Computed values

Calculations on the reaction SiH3N(CH3)2* → N(CH3)2* + SiH3* on Ru/Si-terminated CsCl-type RuSi(110) precovered with 6.2 CO per nm² (in-plane cell area 0.97 nm²) with rev-vdW-DF2 (remark: this method missed its lab check on clean surfaces' barriers; the surface itself rearranges; no saddle was found on the path) yield an E_max of the proposed path vs. gas-phase reactant of -0.79 eV and a highest energy along the proposed pathway minus the clean-surface value, both relative to the gas phase of 0.21 eV.
Calculations on a regular O atom near the interface of SiO2 on the polar faces of 4H-SiC (0.9 Å into the amorphous SiO2 from interface 1, the Si face, (0001), of 4H-SiC against SiO2, total charge +1, reaction: H in a bond of the channel → H on the interface's O) with DFT-r2SCAN (remark: one path at one site in one model; not checked against measurements) yield a reverse barrier of 1.11 eV.
With r2SCAN+rVV10//rev-vdW-DF2, we obtain for Al(Me-amd)(CH3)2 adsorbed on Al/Cu-terminated θ-CuAl2(101) (Me-amd: N,N'-dimethylacetamidinate) (remark: the same calculation in rev-vdW-DF2 missed its lab check on binding energies) a G_ads (harmonic), 10 Pa, 200 °C of -0.06 eV, a G_ads (harmonic), 10 Pa, 300 °C of 0.25 eV and a G_ads (harmonic), 10 Pa, 400 °C of 0.56 eV.
Calculations on the recoil ejection of Cl from the surface of monoclinic HfO₂(1̄11) after chlorination, with terminal and bridging Cl densities of 2.3 and 6.9 per nm² (PKA: Cl with 3 Cl–Hf bonds to the surface, depth from topmost atom: 0.47 Å, E_PKA = 5.999 eV, direction: outward normal, cell: 1.31 nm², temperature: 0 K, one trajectory) with r2SCAN molecular dynamics (remark: the fragment may still share charge with the slab where its flight was stopped) yield a maximum attractive force on the departing Cl atom of 2.30 eV/Å, a height of the Cl atom above its initial position when the force peaks of 0.79 Å, an angle between the flight direction and the surface normal as the Cl comes clear of 14 degrees, a lateral kinetic energy of the Cl atom as it clears the surface of 0.08 eV, a kinetic energy in the slab upon escape of the chlorine atom of 0.33 eV and a Δr_max of the slab atoms as the ejected Cl comes clear of 0.68 Å.